Simulation summary

Compound	Space group	System	Method	Result
Fe1 Ni4 Pd1 (110)	#12	slab thickness = 6.4 Å	r2SCAN	work function 4.52 eV
Mo1 Nb1 S8 W2	#25	V_W (q = 0) defect (site 1 of 2), 24 atoms/cell	rev-vdW-DF2	density of states within about 0.4 eV of the Fermi level 0.585 states/eV per atom